Calculated properties

Q: What does r2SCAN+rVV10 give for a random mixed crystal of Pt(Se0.3715S0.6285)2 (P-3m1, No. 164)?
A: The energy of mixing is 7.2 meV/atom, the interaction parameter Ω is 0.046 eV per shared site, the density ρ is 8.24 g/cm³ and the unit-cell volume increase over the Vegard value is 0.9 %.